First-principles data

With r2SCAN, we obtain for La₆Ti₃S₁₄ (No. 143) a basal-plane hole effective mass of 33 mₑ.
Calculations on CeFe2H6 (P6/mmm) with r2SCAN yield an electric field gradient Vzz at Fe of 0.45 ×10²¹ V/m², an asymmetry parameter of the electric field gradient at Fe of 0.00, an electric field gradient Vzz at H of -0.39 ×10²¹ V/m², an asymmetry parameter of the electric field gradient at H of 0.34, an unsigned quadrupole coupling constant (QCC) of H of 0.027 MHz and a max. NQR freq. (H) of 0.022 MHz.
With r2SCAN, we obtain for Sc₃GeN (No. 221) a volume-specific absorption cross-section σ_abs/V of a small sphere in H₂O (400–700 nm) of 17 μm²/μm³ and a volume-specific absorption cross-section σ_abs/V of a small sphere in H₂O (700–1350 nm) of 6.1 μm²/μm³.
With r²SCAN shifted to the HSE06 gap, we obtain for MgScInS₄ (No. 74) a calculated optical absorption onset relative to Eg of 0.09 eV, an energy at which direct absorption first reaches 10 per micrometre of 3.53 eV, an α_direct at λ = 589 nm of 1.7 per μm and a maximum theoretical PV efficiency for a 0.5-micrometer-thick absorber (direct absorption only) of 22.0 %.
Calculations on EuYbH₂I₂ (No. 99) with r²SCAN+rVV10 shifted to the HSE06 gap yield a static refractive index n(0) of 2.17, an ε_inf of 4.70, a RI at 589 nm of 2.30, a long-wavelength Δn of 0.052, a birefringence value (Δn) at λ = 589 nm of 0.069 and an energy at which direct absorption first reaches 1 per micrometre of 2.79 eV.
Calculations on Nd5Tc2O12 (C2/m) with r2SCAN yield an n-type DOS effective mass of 7.7 mₑ, an effective density of states at the conduction band edge at 300 K of 5.4e+20 cm⁻³, a CB1–CB2 separation within the CBM spin channel of 1.00 eV, an effective mass (holes) of 9.4 mₑ, a hole DOS mass mdh of 7.9 mₑ and an effective density of states in the valence band at 300 K of 5.6e+20 cm⁻³.
Calculations on Na₄MnCr₃Se₈ (No. 166) with r²SCAN with spin–orbit coupling yield a magneto-crystalline anisotropy energy density K_MCA of 0.11 MJ/m³, a magnetocrystalline anisotropy energy of 0.059 meV per magnetic atom, a μ₀H_K of 0.63 T, a κ (magnetic hardness) of 0.83, an upper limit of the energy product of 41 kJ/m³ and a spin magnetization of 0.45 T.
With r²SCAN shifted to the HSE06 gap, we obtain for HfZr₃O₈ (No. 121) an energy at which direct absorption first reaches 1 per micrometre of 5.91 eV, a calculated optical absorption onset relative to Eg of 0.08 eV, an energy at which direct absorption first reaches 10 per micrometre of 6.13 eV, an α_direct at λ = 589 nm of 0.00 per μm and a maximum theoretical PV efficiency for a 0.5-micrometer-thick absorber (direct absorption only) of 0.0 %.
With r2SCAN, we obtain for CrMo2S4 (C2/c) a N(EF) of 0.19 per eV per atom.
Calculations on CaLa₂Zn (No. 99) with r2SCAN yield a Zn magnetic moment of -0.03 μB.
Calculations on C₁₄H₂₀O₄ (No. 2) with r²SCAN+rVV10 yield a distance to the convex hull of 126 meV per atom, an E_coh per atom of 4.68 eV/atom and a mass density of 1.49 g/cc.
With r2SCAN, we obtain for GdCo₂B₂ (No. 139) a volume per atom of 12 Å³ per atom.